According to r2SCAN+rVV10 with HSE06 band edges, Ba incorporated on the Zn sublattice in ordered Mg<sub>0.5</sub>Zn<sub>0.5</sub>Se (P-4m2) (ordered alloy, chemical potentials referenced to the elemental phases) (remark: not converged with the cell's size; not checked against measurements) has a defect formation energy at mid-gap of -1.44 eV and a favoured charge state with the Fermi energy at the middle of the band gap of 0.00 e.
According to rev-vdW-DF2, Si<sub>3</sub>H<sub>8</sub>_ad → SiH<sub>3</sub>SiH<sub>2</sub>_ad + SiH<sub>3</sub>_ad on Cl-precovered Mo<sub>3</sub>Si(110) (Si-term., 8.9 Cl_ad/nm²) (1.35 nm² surface supercell) (remark: the layer rearranges into a higher form than its reference, and a lower one may exist; DFT didn't follow the whole path) has a breaking Si–Si bond length in the transition state of 2.69 Å, a TS imaginary mode frequency with a frozen slab (absolute value) of 80 cm^-1, a net atomic Bader charges summed over the adsorbate in the transition state of 0.06 e and a ΔE<sub>ZPE</sub>‡ for the forward reaction of 0.00 eV.
According to LAK on r2SCAN geometries, an O atom (bonded to 2 In and 2 Zn; 3.80 Å from the defect) at an O vacancy (charge 0; the missing O was bonded to 1 In, 1 Ga and 1 Zn; nearest metals In at 1.8 Å, Ga at 2.5 Å, Zn at 2.6 Å, Zn at 2.7 Å and In at 3.3 Å) in amorphous 3:2:1 indium-gallium-zinc oxide (remark: such values missed their lab check; a learned potential made the glass; it may ionize in a larger cell) has a C_Q (e²qQ/h) of ¹⁷O of -2.87 MHz.
At the HSE06 level, La incorporated on the Al sublattice neighboring Y incorporated on the Al sublattice in α-Al<sub>2</sub>O<sub>3</sub> (R-3c) (ground-state structure at each charge state q) (remark: the supercell may bias an open shell's anisotropy; not checked against measurements) shows a lowest principal value of the elastic dipole tensor for q = +1, E<sub>F</sub> = E<sub>VBM</sub> (positive = expansive) of 35.6 eV, a median eigenvalue of P<sub>ij</sub> for q = +1 and E<sub>F</sub> = E<sub>v</sub> (positive = lattice expansion) of 51.2 eV and a largest eigenvalue of the defect force-dipole tensor at charge +1, with the Fermi level at the valence band edge (positive when the defect expands the lattice) of 57.8 eV.
At the RPBE on r2SCAN geometries level, Zn diffusion via vacancies in Nb<sub>2</sub>N (P-31m) (substituting for Nb, as a complex with a vacant Nb site) (remark: not checked against measurements; activation energies built on it missed their lab check) shows a migration barrier within the (001) plane of 2.93 eV, an upper bound on the migration barrier for three-dimensional diffusion of 3.27 eV and an energy of the highest solute–vacancy exchange transition state above the lowest-energy solute–vacancy pair of 0.44 eV.
According to rev-vdW-DF2//r2SCAN+rVV10, the reaction O-InEt2* + NH3 → O-InEt(NH2)* + C2H6 (co-reactant's ligand exchange; following O-H* + InEt3 → O-InEt2* + C2H6; the grafted In is bonded to one O and one OH of the surface) on α-cristobalite SiO2(101) with 4.9 single silanols per nm² (1.63 nm² cell) (remark: r2SCAN+rVV10 missed its lab check on barriers; a lower path may exist) has a reaction barrier with respect to the adsorbed initial state of 1.14 eV, an E(TS) − E(separated reactants) of 0.40 eV and a reverse barrier height measured from the adsorbed product state of 1.23 eV.
According to rev-vdW-DF2, an ordered monolayer of the sulfonic acid C18H38O3S (R-SO3H → RSO3* + ½ H2, R = octadecyl) on bare Ir(111) substrate (molecules packed at 5.24 per nm², 1 to a cell) (remark: not checked against measurements) has a work function Φ of the uncoated substrate of 5.79 eV.
According to r2SCAN, an O atom (bonded to 3 In and 1 Zn; to 4 In and 1 Zn without the defect; 3.60 Å from the defect) at an O vacancy (charge 0; the missing O was bonded to 2 In and 1 Zn; nearest metals In at 1.2 Å, In at 2.1 Å, Zn at 2.2 Å, Zn at 3.1 Å and In at 3.4 Å) in amorphous In-Zn-O with In:Zn = 5:1 (remark: such values missed their lab check; a learned potential made the glass) has a C_Q (e²qQ/h) of ¹⁷O of -2.57 MHz and a η (EFG) of 0.67.